Computed values

## intermetallic CrCoPd6 (P4/mmm, no. 123)
r2SCAN+SOC results
remark: not the ground state
DOS within ~0.2 eV of EF: 1.288 states/eV per atom
largest single-site spin moment (m_max): 3.310 Bohr magnetons
maximum absolute m_orb over all atomic sites: 0.073 Bohr magnetons

## manganese cobalt silicide (Mn2CoSi) (I4/mmm, no. 139)
r2SCAN results
remark: doubtful; without LO-TO splitting
top zone-centre optical mode: 349 cm-1

## CaMgMo2N6 (P1), -2% biaxial strain in the (010) plane
r2SCAN results
reciprocal of the direction-averaged inverse hole effective mass: 1.258 m₀
energy difference ΔE with respect to the unstrained lattice: 6.019 meV/atom
⟨σ∥⟩ (tension positive): -3.227 GPa

## ReCoIn (I4mm)
LDA results
ΔEf: 0.18 eV per atom

## Zr3Pt2Si4 (C2/m), +1.5% biaxial strain in the (010) plane, other dimensions held
PET-OMat-S (machine-learned potential) results
energy difference ΔE with respect to the unstrained lattice: 7.746 meV/atom
⟨σ∥⟩ (tension positive): 4.726 GPa

## InGaP2 (P3m1), +0.75% biaxial strain in the (0001) plane
HSE06 results
theoretical Eg (direct): 1.387 eV
lab value: unstrained Ga0.5In0.5P (alloy, F-43m): band gap = 1.85 eV (direct)

## Ni3Sn-type Ni3In
HSE06 results
DOS within ~0.2 eV of EF: 0.368 states/eV per atom
spin polarization around the Fermi energy: -28.98 %
largest single-site spin moment (m_max): 0.632 Bohr magnetons

## scandium zirconium nitride (Sc8ZrN6) (R-3, no. 148), external pressure of 1.5 GPa
r2SCAN results
volume: 14.1 Å³ per atom